* amorphous InGaZnO4 of low density (4.75 g/cm³), O atom (bonded to 1 Ga and 2 Zn; 3.91 Å from the defect) at interstitial H (charge -1; as a hydroxyl; nearest metals Ga at 2.5 Å, Zn at 2.5 Å, Ga at 2.9 Å, Zn at 2.9 Å and Zn at 3.2 Å): HSE06 on r2SCAN geometries (remark: such values missed their lab check; a learned potential made the glass; metals trap two of the electrons, and in HSE06 such forms are almost never as stable as charge +1; includes a lasting rearrangement of the glass) ¹⁷O quadrupolar coupling constant C_Q -5.55 MHz